Compound & Symmetry & Theory & Calculated density [g cm⁻³] & ΔE vs. competing phases [meV atom⁻¹] & Cohesive energy E$_c$ [eV per atom] \\
\hline
Li$_2$CuF$_6$ & No. 136 & r2SCAN & 3.47 & 26 & 3.52 \\